Simulation summary

Crystal & Symmetry & System & Theory & V/N [Å³ per atom] \\
\hline
ordered In$_{0.5}$Ga$_{0.5}$Se & R3m, #160 & +1.2% axial strain in the [11$\bar{2}$0] direction & DFT (LDA) & 25.9 \\